DFT results

Compound	Case	Functional	Remark	Core-level Pt 4f binding-energy shift (relative to the same atom without the defect) [eV]	Initial-state part of the Pt 4f shift (relative to the same atom without the defect) [eV]	Final-state (screening) part of the Pt 4f shift (relative to the same atom without the defect) [eV]
monoclinic HfO2(010) with platinum(111) top and bottom electrodes	Pt atom (bonded to 1 C at 1.98 Å, 6 Pt at 2.70 to 3.08 Å and 1 Hf at 3.06 Å; bonded to the added C; 0.3 Å outside the electrode's outer plane) at C on O's site (1.3 Å outside the electrode's outer plane) in a stack	PBEsol ΔSCF on r2SCAN geometries	atoms' shifts narrowly missed their lab check; one small model of the interface; atoms move off their sites	0.30	0.01	0.29